1. zinc blende Si₀.₅Ge₀.₅ [F4̄3m, No. 216], Cr-for-Si substitution, an ordered alloy, charge -1, spin 3/2, about C3v symmetry, nucleus: Si with 4 Ge at 2.37 to 2.40 Å, 4.07 Å from the atom with the most spin, mean of 3 alike: HSE06 (remark: may be spin-contaminated) Voronoi spin population of the atom 0.013 electrons, local s-channel spin population (PAW-sphere projection) 0.004 electrons, Np↑ − Np↓ in the atom's PAW sphere 0.007 electrons, d-orbital spin population in the atom's PAW sphere -0.001 electrons
2. initially bare CoSi2(111), ending in a Si-Co-Si trilayer, after adsorbing 16.4 O per nm², reaction O(g) → O(surface), 1.10 nm² cell: rev-vdW-DF2//r2SCAN+rVV10 (remark: not checked against measurements; a rebuilt layer, which a real surface needn't reach; the slab may be too thin) avg. reaction energy, zero to current coverage -7.08 eV
3. clean anatase TiO₂(101), Cl atom (bonded to Al, and to Ti of the surface) of intact adsorbed AlMe2Cl, coverage 0.86 × 10¹⁴ cm⁻²: r2SCAN ΔSCF on r2SCAN+rVV10 geometries (remark: its lab check passed, but had no case like this) Cl 2p3/2 BE (vs. E_vac of the adsorbate-free surface, one-point calibration to experiment) 204.00 eV
4. an O vacancy holding two H in amorphous In-Ga oxide (In:Ga = 1:1), mean over sites: HISS + transition-state theory with r2SCAN prefactors (remark: a learned potential made the glass; not checked against measurements; leaves out hops that are too fast for the theory, which lowers the mean) log10(k/s⁻¹) of the lowest-barrier metal-to-metal H hop at 100 °C, q = 0 -3.7, log10(k/s⁻¹) of the lowest-barrier metal-to-metal H hop at 250 °C, q = 0 1.1, log10(k/s⁻¹) of the lowest-barrier metal-to-metal H hop at 400 °C, q = 0 3.8